{"compound": "amorphous In-Ga-Zn-O (In:Ga:Zn = 1:2:1)", "system": "Zn atom (bonded to 4 O and 1 H; to 5 O without the defect; 1.86 Å from the defect) at an O vacancy holding one H (charge +1; as H on metal; the missing O was bonded to 1 In, 1 Ga and 1 Zn; nearest metals Ga at 1.7 Å, Zn at 1.9 Å, In at 2.9 Å, Zn at 3.5 Å and Ga at 3.5 Å)", "method": "HSE06 on r²SCAN geometries", "remark": "such values missed their lab check; a learned potential made the glass; includes a lasting rearrangement of the glass", "quadrupole coupling C_Q of ⁶⁷Zn [MHz]": 13.4}